Computed values

| compound | space group | system | method | remark | result |
|---|---|---|---|---|---|
| gallium monoarsenide (GaAs) | - | tellurium at the arsenic position adjacent to a gallium vacancy defect (TeAs–VGa), N↑ − N↓ equivalent to 1 μB at q = -1 and 0 μB at q = -2 | HISS | such values missed their lab check | vertical emission energy if radiative (electron capture at charge -1) 0.64 eV; vertical photoionization energy (electron release from charge -2) 1.25 eV; vertical emission energy if radiative (hole capture at charge -2) 0.47 eV; vertical photoionization energy (hole release from charge -1) 1.07 eV |
| hexagonal La2O3 | P-3m1 | Cr on La's site, net spin 3 μB at charge 0 and 4 μB at charge -1 | DFT-r2SCAN | the host also self-traps holes; such energies were too low in their lab check | vertical emission energy if radiative (hole capture at charge -1) 0.92 eV; vertical photoionization energy (hole release from charge 0) 4.09 eV |
| zinc blende boron nitride | - | boron-on-nitrogen antisite defect (BN), N↑ − N↓ equivalent to 2 μB at q = 0 and 1 μB at q = -1 | HISS | the spin is unsure; such values missed their lab check | vertical emission energy if radiative (electron capture at charge 0) 2.81 eV; vertical photoionization energy (electron release from charge -1) 4.50 eV; vertical emission energy if radiative (hole capture at charge -1) 2.15 eV; vertical photoionization energy (hole release from charge 0) 3.85 eV |
| carbon (C) | Fd3̄m | substitutional titanium (TiC), N↑ − N↓ equivalent to 0 μB at q = 0 and 1 μB at q = -1 | HISS | such values missed their lab check | vertical emission energy if radiative (electron capture at charge 0) 0.79 eV; vertical photoionization energy (electron release from charge -1) 1.67 eV; vertical emission energy if radiative (hole capture at charge -1) 4.35 eV; vertical photoionization energy (hole release from charge 0) 5.23 eV |
| rutile SnO2 | P42/mnm | Ag on Sn's site, net spin 1 μB at charge 0 and 2 μB at charge -1 | HISS | such values missed their lab check | vertical emission energy if radiative (electron capture at charge 0) 1.32 eV; vertical photoionization energy (electron release from charge -1) 3.23 eV; vertical emission energy if radiative (hole capture at charge -1) 0.82 eV; vertical photoionization energy (hole release from charge 0) 2.73 eV |
| monoclinic gallia | - | carbon at the oxygen position adjacent to an oxygen vacancy defect (CO–VO), 3-fold Ga-coordinated O site (mean distance 1.91 Å) and 4-fold Ga-coordinated O site (mean distance 2.01 Å), total magnetic moment 0 μB for q = +2 and 1 μB for q = +1, metastable configuration for q = +2 | DD-r2SCAN | one charge is never the lowest (negative U); such values missed their lab check | vertical emission energy if radiative (electron capture at charge +2) 2.16 eV; vertical photoionization energy (electron release from charge +1) 4.14 eV |
| rutile titanium(IV) oxide | P4₂/mnm | iron at the titanium position (FeTi), N↑ − N↓ equivalent to 5 μB at q = -1 and 4 μB at q = -2 | DFT-HSE06 | depends on the cell's size; the host also self-traps holes; such energies were too low in their lab check | vertical emission energy if radiative (hole capture at charge -2) 1.72 eV; vertical photoionization energy (hole release from charge -1) 3.41 eV |
| elemental silicon (Si) | - | substitutional germanium adjacent to substitutional nitrogen (GeSi–NSi), N↑ − N↓ equivalent to 0 μB at q = +1 and 1 μB at q = 0 | DFT-r2SCAN | such energies were too low in their lab check | vertical emission energy if radiative (electron capture at charge +1) 0.36 eV; vertical photoionization energy (hole release from charge +1) 0.41 eV |
| hafnon (hafnium(IV) silicate) | - | yttrium at the hafnium position (YHf), N↑ − N↓ equivalent to 1 μB at q = 0 and 0 μB at q = -1 | HISS | such values missed their lab check | vertical emission energy if radiative (electron capture at charge 0) 5.64 eV; vertical photoionization energy (hole release from charge 0) 2.57 eV |
| zinc-blende GaP | F-43m | Cl on P's site, net spin 1 μB at charge +1 and 0 μB at charge 0 | DD-r2SCAN | one charge is never the lowest (negative U); such values missed their lab check | vertical emission energy if radiative (electron capture at charge +1) 0.31 eV; vertical photoionization energy (hole release from charge +1) 2.04 eV |
| baddeleyite-type hafnium dioxide | - | aluminum at the hafnium position adjacent to an oxygen vacancy defect (AlHf–VO), O site, CN = 4 (Hf), d_avg = 2.20 Å, M = 1 μB (q = 0), 0 μB (q = -1), metastable at q = 0 | DFT-r2SCAN | the host also self-traps holes; such energies were too low in their lab check | vertical emission energy if radiative (hole capture at charge -1) 2.45 eV; vertical photoionization energy (hole release from charge 0) 4.33 eV |
| β-trisilicon tetranitride | - | boron at the silicon position adjacent to carbon at the nitrogen position (BSi–CN), at the N site with 3 Si neighbors (average distance 1.73 Å), spin moment 1 μB in the +1 charge state and 0 μB in the 0 charge state | DD-r2SCAN | such values missed their lab check | vertical emission energy if radiative (electron capture at charge +1) 3.48 eV; vertical photoionization energy (hole release from charge +1) 3.47 eV |
| corundum (aluminium oxide) | - | tungsten interstitial (Wᵢ), N↑ − N↓ equivalent to 1 μB at q = -1 and 0 μB at q = -2 | DFT-HSE06 | one charge is never the lowest (negative U); such energies were too low in their lab check | vertical emission energy if radiative (electron capture at charge -1) 0.20 eV; vertical photoionization energy (electron release from charge -2) 2.35 eV; vertical emission energy if radiative (hole capture at charge -2) 5.76 eV; vertical photoionization energy (hole release from charge -1) 7.91 eV |
| zinc-blende InP | F-43m | Cr on In's site, net spin 2 μB at charge +1 and 3 μB at charge 0 | HISS | may be a broken-symmetry spin state; such values missed their lab check | vertical emission energy if radiative (electron capture at charge +1) 1.42 eV; vertical photoionization energy (hole release from charge +1) 0.31 eV |
| monoclinic zirconium oxide | P2₁/c | chlorine at the oxygen position (ClO), at the O site with 3 Zr neighbors (average distance 2.09 Å), spin moment 1 μB in the +2 charge state and 0 μB in the +1 charge state | DFT-HSE06 | one charge is never the lowest (negative U); such energies were too low in their lab check | vertical emission energy if radiative (electron capture at charge +2) 3.46 eV |
| cubic Y2O3 | Ia-3 | vanadium (V, which isn't a vacancy) on Y's site, on the Y site with 6 O neighbours at a mean 2.28 Å, net spin 2 μB at charge 0 and 3 μB at charge -1 | DFT-r2SCAN | the host also self-traps holes; such energies were too low in their lab check | vertical emission energy if radiative (hole capture at charge -1) 2.27 eV; vertical photoionization energy (hole release from charge 0) 4.58 eV |